DFT results

At the TASK level, O-vacancy defect near the interface between Al2O3 and Al0.25Ga0.75N(0001) (z = 0.8 Å into the a-Al2O3 from interface 1, Al0.25Ga0.75N Ga face (0001) against amorphous Al2O3, coordinated by 2 Al and 1 Ga) (remark: one site in one model; a metastable level in HSE06; the same calculation in HSE06 missed its lab check) shows an ε(+1/0) − E_VBM, Al0.25Ga0.75N of 1.80 eV. At the TASK level, a near-interface N dangling bond back-bonded to two Ga and one Al for Si3N4 on polar Al0.25Ga0.75N faces (depth 1.0 Å in the Al0.25Ga0.75N, N-polar (000-1) face against Si3N4, interface 2) (remark: one site in one model; the defect moves or rebonds away from this site; the same calculation in HSE06 failed its lab check on Si and SiC) shows an ε(+1/-1) − E_VBM, Al0.25Ga0.75N of 1.04 eV.